Simulation summary

Ba₃Ta₂O₈ [#166]
functional: DFT-r2SCAN
average volume per atom: 17 Å^3/atom

CaBeAs₂ [#11]
functional: DFT-r2SCAN
average volume per atom: 19 Å^3/atom